the gas-phase ion-pair formation e⁻ + TiCpMe → TiCp⁺ + CH3⁻ + e⁻; r2SCAN-D4//ωB97X-D3(BJ) (remark: not checked against measurements); thermochemical threshold energy at 0 K: 8.47 eV
P(OMe)3 adsorbed on hydroxylated α-Al2O3(0001), with 15.3 bridging OH per nm², intact molecule, surface coverage 0.73 nm^-2; r2SCAN+rVV10; deformation energy of the surface: 0.06 eV; deformation energy of the adsorbate: 0.06 eV; interaction energy of the deformed adsorbate and surface: -0.94 eV; nonlocal dispersion term of the adsorption energy: -0.39 eV
gaseous CHFI2⁻, doublet, anion of: fluorodiiodomethane; ωB97X-D3(BJ); Hirshfeld charge on the C atom: -0.09 e; Hirshfeld charge on the H atom: 0.03 e; Hirshfeld charge on the F atom: -0.12 e; least positive Hirshfeld charge on one I atom: -0.64 e; most positive Hirshfeld charge on one I atom: -0.18 e; Hirshfeld spin population on the C atom: 0.49
free-standing (001) slab of tetragonal (P42/nmc) HfO2 with 5 cation layers, Miller indices referred to a 3.6 × 3.6 × 5.2 Å cell, clean surface; one-shot HSE06 on r2SCAN+rVV10 orbitals and geometries (remark: this method missed its lab check; it may have no barrier to the lower form; only metastable; the k-mesh can miss a band edge); ionisation energy (from the bulk band edge, mean of both faces): 9.00 eV
bond scission of adsorbed CH3C(CH2)CH3 that gives CH3C(CH2)CH2* and H* on molybdenum (110); r2SCAN+rVV10//rev-vdW-DF2 (remark: the same calculation in rev-vdW-DF2 missed its lab check); activation barrier from the adsorbed reactant: 0.40 eV; energy of the transition state relative to the gas-phase reactant: -1.41 eV
complex formation equilibrium [Ga(H2O)6]³⁺ + C2H8N2 ⇄ [Ga(C2H8N2)(H2O)4]³⁺ + 2 H2O in aqueous medium, ligand, in any protonation state: ethylenediamine; ωB97M-V/SMD//B3LYP-D4 with no outer waters (remark: this method missed its lab check; the method's mean absolute error on like measurements is 8.1 log units); log10 of the binding constant at 25 °C: 17.9; standard Gibbs energy of reaction at 25 °C: -102.4 kJ/mol
4H-SiC (space group P63mc), P on Si's site next to interstitial N, 4H polytype, charge +1, spin 1/2, on the quasi-cubic site of Si, about C1 symmetry, nucleus: Si with 1 N at 1.72 Å and 3 C at 1.84 to 1.91 Å, 2.53 Å from the atom with the most spin, mean of 2 alike; r2SCAN on HSE06 geometries; net spin on the atom (in its Voronoi cell): 0.023 electrons
gas-phase dissociation GaF3(PMe3)⁺ (in loosely held pieces) → GaF2(PMe3)⁺ + F; ωB97M-V//ωB97X-D3(BJ) (remark: not checked against measurements); dissociation energy at 0 K: 2.61 eV
the reaction Ti(NH3)F4* → Ti(NH2)(HF)F3* on N/Ti-terminated TiN(100); r2SCAN+rVV10//rev-vdW-DF2 (remark: the same calculation in rev-vdW-DF2 missed its lab check); activation barrier from the adsorbed reactant: 1.56 eV
gaseous SnCl2(NEtMe), name: dichloro(ethylmethylamido)tin; ωB97M-V without VV10//ωB97X-D3(BJ); dipole moment: 5.99 D
In-Ga-Zn oxide (amorphous, 2:1:1 metal atomic ratio), Zn atom (bonded to 4 O; 2.85 Å from the defect) at interstitial H (charge +1; as a hydroxyl; nearest metals Ga at 2.5 Å, Zn at 2.6 Å, In at 2.7 Å, Zn at 2.8 Å and In at 3.0 Å); r2SCAN (remark: such values missed their lab check; a learned potential made the glass; includes a lasting rearrangement of the glass); quadrupole coupling C_Q of ⁶⁷Zn: -36.9 MHz; field-gradient asymmetry η: 0.23
gas-phase reaction SeMe(OiPr) → SeMe + OiPr; a collision-limit estimate on PBE0-D3(BJ) (remark: not checked against measurements); log10 of an upper bound on the high-pressure rate constant in s⁻¹ (200 °C): -5.2; log10 of an upper bound on the high-pressure rate constant in s⁻¹ (300 °C): -1.1; log10 of an upper bound on the high-pressure rate constant in s⁻¹ (400 °C): 1.9
the gas-phase dissociative electron attachment e⁻ + H2NO → NH2 + O⁻; CCSD(T)//ωB97X-D3(BJ) (remark: not checked against measurements); thermochemical threshold energy at 0 K: 2.30 eV
bare Co(0001), surface Co atom (bonded to H and 9 Co; level with the adsorbate-free surface's top heavy atom; one of 3 alike) beside reacted HCl (split into Cl (on Co) and H (on Co)), coverage 1.19 per nm²; r2SCAN ΔSCF on r2SCAN+rVV10 geometries (remark: its calibration, in a metal, may not carry over; other products may be lower; about the mean of a spin-split line); core-level Co 2p3/2 binding energy (from the Fermi level, calibrated to one measured line): 778.33 eV
an isolated pair of neutral Ir and Pt atoms, lowest electronic state found, spin-unrestricted; scalar-relativistic r2SCAN; net number of unpaired spins (0.45 Å apart): 1; net number of unpaired spins (0.5 Å apart): 1; net number of unpaired spins (0.6 Å apart): 1; net number of unpaired spins (0.8 Å apart): 3; net number of unpaired spins (0.9 Å apart): 3; net number of unpaired spins (1 Å apart): 3
W(CH)(ads) → W(ads) + CH(ads) on W(110); rev-vdW-DF2 (remark: this method puts whole depositions too far uphill); reaction energy (each species adsorbed separately): -0.35 eV
CH4* → CH3* + H* on Ir(111) precovered with 5.8 CH3C/nm², surface cell area 1.03 nm²; harmonic transition-state theory on optB88-vdW//rev-vdW-DF2 (remark: the same calculation in rev-vdW-DF2 missed its lab check on clean surfaces' barriers); log10 of the forward rate constant in s⁻¹ (200 °C): 0.6; log10 of the forward rate constant in s⁻¹ (300 °C): 2.4; log10 of the forward rate constant in s⁻¹ (400 °C): 3.7; log10 of the backward rate constant in s⁻¹ (300 °C, per site at unit coverages): 6.3; log10 of the reaction probability per collision from the gas (300 °C, if the layer doesn't block it): -8.0
InGaZnO4 in the amorphous state, Ga atom (neighbours O at 1.88, 1.91, 1.95, 1.99 and 2.17 Å; nearest metal Zn at 3.07 Å; 4.42 Å from the defect) at an O vacancy (charge +1; the missing O was bonded to 3 In and 1 Ga; nearest metals In at 2.1 Å, In at 2.2 Å, In at 2.3 Å, Ga at 2.3 Å and Ga at 3.3 Å); LAK on r2SCAN geometries (remark: a learned potential made the glass; it may ionize in a larger cell; this form is never the stable one in HSE06); net s spin on the atom (in its PAW sphere): 0.005 electrons; net p spin on the atom (in its PAW sphere): 0.004 electrons; net d spin on the atom (in its PAW sphere): 0.001 electrons
amorphous In-Zn oxide (In:Zn = 1:1), In atom (bonded to 5 O at 2.07 to 2.29 Å), defect-free, quenched sample 4; LAK on r2SCAN geometries (remark: such values missed their lab check, which had only other elements; a learned potential made the glass); quadrupole coupling C_Q of ¹¹⁵In: -188 MHz
quartz (silica) (space group P3221, no. 154), O-site Se (SeO), charge +1, spin 1/2, about C1 symmetry, nucleus: O with 2 Si at 1.62 to 1.63 Å, 3.25 Å from the atom with the most spin; DD-PBE0 on HSE06 geometries; isotropic ¹⁷O hyperfine coupling a: -9.99 MHz; axial ¹⁷O hyperfine coupling b (A∥ = a + 2b): -2.42 MHz; quadrupole coupling eQVzz/h of ¹⁷O: -5.37 MHz; net spin on the atom (in its Voronoi cell): 0.021 electrons
gas-phase dissociative electron attachment e⁻ + Ge(OH)(dmap) → Ge(OH)⁻ + dmap, dmap: 1-dimethylamino-2-propoxo; B2GP-PLYP-D3(BJ)//ωB97X-D3(BJ) (remark: not checked against measurements); thermochemical threshold energy at 0 K: 4.11 eV
adsorbate-free Cu2O(111), ordered monolayer of the amine C10H6F17N (R-NH2 → RNH2*, R = 1H,1H,2H,2H-perfluorodecyl), coverage 2.15 molecules nm⁻², 2 per surface cell; rev-vdW-DF2 (remark: not checked against measurements; a non-stoichiometric surface may be more stable; includes a rearrangement of the surface); reaction energy per molecule (from the uncoated surface and the gas, negative if favourable): -2.25 eV; reaction energy per area (from the uncoated surface and the gas, negative if favourable): -4.8 eV/nm²
isolated system of one neutral sulfur atom and one neutral chlorine atom, collision: head-on, energy: CM frame, electronic state: lowest found; scalar-relativistic r2SCAN (remark: not checked against measurements); distance of closest approach (at 1 eV): 1.548 Å; distance of closest approach (at 3 eV): 1.488 Å; distance of closest approach (at 10 eV): 1.357 Å; distance of closest approach (at 30 eV): 1.179 Å; distance of closest approach (at 100 eV): 0.936 Å; distance of closest approach (at 300 eV): 0.666 Å
reaction Ru(C6H6)(chd)* → Ru(chd)* + C6H6* on Ru(0001) precovered with 7.5 H per nm², 1.59 nm² cell, chd: 1,3-cyclohexadiene; optB88-vdW//rev-vdW-DF2 (remark: the same calculation in rev-vdW-DF2 missed its lab check on clean surfaces' barriers; the path may rise further; any barrier to entering the layer is left out; only an estimate, as no saddle converged); energy of the transition state relative to the gas-phase reactant: -0.60 eV